HSE06 run on Li12N6Pu (R-3) finished: calculated band gap = 2.16 eV
r²SCAN run on Ga3MoTi4 (I4/mmm) finished: ε_2^inter(3 eV) = 25, ε_2^inter(5 eV) = 11
r²SCAN run on Co6Hf3Si2 (Im-3m) finished: magnetization M = 0.40 μB/atom
r²SCAN run on Hf4N2SnZn (P-6m2) finished: V_zz at the N nucleus = -0.28 ×10²¹ V/m², η of the EFG at N = 0.00, unsigned quadrupole coupling constant (QCC) of N = 0.139 MHz, highest pure quadrupole resonance frequency of nitrogen = 0.105 MHz
r²SCAN run on AuCuSi2Y (I-4m2) finished: density of states at the Fermi level with spin-orbit coupling = 0.20 per eV per atom
r²SCAN run on Ge2Ti2W (P4/mbm) finished: average interband contribution to Im(ε) in the 800–2500 nm range = 41
r2SCAN+rVV10 run on Sr3SnBr8 (C222) finished: average Bader volume of Sr = 19.5 Å^3, average Bader volume of Sn = 23.7 Å^3, average Bader volume of Br = 44.9 Å^3
r²SCAN run on Mo3Nb2W2 (C2/m) finished: Re(ε) at 633 nm = -2.8, imaginary relative permittivity (2nk) at 633 nm = 26
r²SCAN run on Cu3Zr (Pmmn) finished: occupation n_4d per Zr atom = 3.4, zirconium 4d band centre (filled states only, Fermi level at zero) = -2.50 eV, occupation n_3d per Cu atom = 9.7, copper 3d band centre (filled states only, Fermi level at zero) = -3.31 eV
r²SCAN run on WMo2Cr (P4/mmm) finished: density of states at the Fermi energy = 0.46 per eV per atom
r²SCAN run on Si (silicon) (C2/m) finished: density of states effective mass for electrons = 0.53 m_e, conduction band effective density of states N_c at 300 K = 9.8e+18 cm⁻³, energy separation to the next conduction band = 0.95 eV, hole mass = 0.29 m_e, valence band DOS mass = 0.29 m_e, effective valence band density of states (300 K) = 4e+18 cm⁻³ [lab value: Si (Fd-3m): hole mass 0.49 m_e (300 K)]
r2SCAN+rVV10 run on Br6PbTl4 (R-3c) finished: average Bader charge of Tl = 0.69 e, average Bader charge of Pb = 1.14 e, average Bader charge of Br = -0.65 e